crystal & space group & system & expt. & theory & remark & result \\
\hline
RhTi5 & P4/mmm, No. 123 & - & - & r²SCAN & - & density of states within about 0.2 eV of the Fermi level 1.146 states/eV per atom; Drude plasma energy (mean over directions) 4.222 eV; Drude plasma energy (in the basal plane) 4.869 eV; Drude plasma energy (along c) 2.464 eV; resistivity times mean free path, ρλ (mean over directions) 8.863 10⁻¹⁶ Ω m²; resistivity times mean free path, ρλ (in the basal plane) 6.696 10⁻¹⁶ Ω m² \\
CaSrS2 & R-3m, No. 166 & - & - & r²SCAN & - & theoretical band gap 2.83 eV \\
K2TeBr4 & I4/mmm, No. 139 & - & - & LDA & - & volume 31.9 Å³ per atom \\
Al2GaSb3 & I-4m2, No. 119 & - & - & r²SCAN & - & lowest optical phonon at the zone centre (negative if imaginary) 63.06 cm⁻¹; mean lattice thermal conductivity at 300 K 40.53 W/(m K); lattice thermal conductivity across the c axis at 300 K 42.65 W/(m K); mean lattice thermal conductivity at 300 K with a single isotope of each element 41.45 W/(m K) \\
Ni4MgSb & C2/m & on the lattice of Ni4ZnSb & - & MACE-MPA-0 (machine-learned potential) & without LO-TO splitting & highest zone-center phonon frequency 357 cm⁻¹ \\
Li2GeSe3 & Imm2, No. 44 & - & - & PET-MAD-S 1.6 (machine-learned potential) & - & bulk modulus 31 GPa \\
AlIn5N6 & P-4m2, No. 115 & - & - & TPSSh & - & theoretical smallest direct gap 0.535 eV \\
Ga2O3 (gallium oxide) & Pbcn, No. 60 & (100)-plane biaxial strain: -1% & - & r²SCAN & - & energy relative to the unstrained cell 2.043 meV/atom; mean in-plane stress, positive in tension -3.503 GPa \\
CdBr3 & C2, No. 5 & - & - & DD-PBE0 & - & theoretical band gap 4.39 eV \\
TlLiS & P3m1, No. 156 & - & - & N12 & - & hole mass (harmonic mean over directions) 0.448 m_e; shear modulus (Hill average) 7.08 GPa; Young's modulus (Hill average) 18.21 GPa; elastic constant C11 42.90 GPa; elastic constant C12 16.21 GPa \\
ZnSiN2 (zinc silicon nitride) & P3m1, No. 156 & 12 GPa & - & r2SCAN0 & - & theoretical smallest direct gap 3.404 eV \\
Al3ZnSc2 & R-3m, No. 166 & (0001)-plane biaxial strain: -0.75% & - & HSE & without LO-TO splitting & highest zone-center phonon frequency 453 cm⁻¹ \\
In7NAs6 & R3m, No. 160 & - & - & r²SCAN & - & lowest optical phonon at the zone centre (negative if imaginary) 25.12 cm⁻¹ \\
BaLu2O4 & Cmcm & - & - & HSE & - & volume 15.1 Å³ per atom \\
Ag2AuZr & I4/mmm, No. 139 & - & - & GGA-PBEsol & - & density 11.81 g/cm³; mean distance to the nearest neighbour 2.901 Å; lattice constant a 4.216 Å; lattice constant c 7.969 Å; mean distance from the Zr site to its 12 nearest neighbours 2.928 Å \\
Nb2Ta2V & C2/m, No. 12 & - & - & r²SCAN & - & density of states within about 0.2 eV of the Fermi level 1.433 states/eV per atom \\
SnSr6O8 & Fm-3m, No. 225 & - & - & r²SCAN & - & density 4.928 g/cm³; mean distance to the nearest neighbour 2.347 Å; lattice constant a 10.13 Å; mean distance from the Sn site to its 6 nearest neighbours 2.133 Å \\
NbSi2C3 & P3m1 & - & - & r²SCAN & - & volume 11.7 Å³ per atom \\
Pt (platinum) & Fm-3m, No. 225 & - & plasma energy 5.1 eV & OFR2 & - & density of states within about 0.2 eV of the Fermi level 1.786 states/eV per atom; mean Fermi velocity 4.304 10⁵ m/s; Drude plasma energy (mean over directions) 8.804 eV; resistivity times mean free path, ρλ (mean over directions) 3.517 10⁻¹⁶ Ω m² \\
InPd & Pm-3m, No. 221 & +1.6% [110] uniaxial strain, lateral dimensions fixed & - & SevenNet-l3i5 (machine-learned potential) & - & lowest optical phonon at the zone centre (negative if imaginary) 109.7 cm⁻¹ \\
InCd2AgS4 & I-42m, No. 121 & (001)-plane biaxial strain: -1.5% & - & LDA & - & volume 23.7 Å³ per atom \\
AlAgTi & Immm, No. 71 & - & - & PET-OMAD-S (machine-learned potential) & - & volume 16.1 Å³ per atom \\
Au2Pt3 & P-3m1, No. 164 & - & - & GGA-PBEsol & - & elastic constant C33 323.2 GPa; elastic constant C44 25.61 GPa; Drude plasma energy (mean over directions) 6.889 eV; Drude plasma energy (in the basal plane) 7.310 eV; Drude plasma energy (along c) 5.957 eV; resistivity times mean free path, ρλ (mean over directions) 6.285 10⁻¹⁶ Ω m² \\
PtBaCs2O4 & I-4m2, No. 119 & - & - & r²SCAN & - & volume 20.4 Å³ per atom \\